Simulation summary

tetragonal In₃Te(110) surface (space group P4/mmm), 13.9 Å film by BLYP (remark: doubtful: it includes the strain energy of another functional's geometry) -> E_surf 0.04 J/m^2
rhombohedral InAlAsSb(11-20) surface (space group R3m), 4.3 Å film by HSE -> conduction band minimum below the vacuum level 3.43 eV
trigonal FeCo₃(10-10) surface (space group P-3m1), 8.5 Å film by HSE (remark: doubtful) -> electron work function 4.54 eV
tetragonal MgMnAu₂ (space group P4/mmm) by r²SCAN (remark: without LO-TO splitting) -> maximum zone-center phonon frequency (no LO-TO splitting) 251 cm-1